First-principles data

PBEsol on r2SCAN geometries run on initially bare Si(100), with buckled dimers (p(2×2)), after adding 10.2 Cl per nm², one impact of a neutral 25 eV Ar atom, incident along the normal, aimed at a point 0.1 Å from the highest atom, which is Cl, on a line that passes 0.10 Å from Cl 1.0 Å above the top and 1.68 Å from Si at the top, slab at 0 K, at the moment of the greatest force on the projectile (remark: not checked against measurements; one trajectory, not a mean) finished: potential energy with respect to the substrate at rest and the projectile at infinite separation = 11.79 eV